r²SCAN gives substitutional Mn on Ti sites at the (011) twin boundary in C54 TiSi₂ (3.53 solute atoms per nm², axes named a < b < c) (remark: the solute's site lies off the boundary plane) a minimum Mn-Si distance of 2.42 Å, a QTAIM (Bader) atomic charge of the Mn solute of 0.34 e and a GB expansion along the plane normal, referenced to the clean GB of -0.08 Å.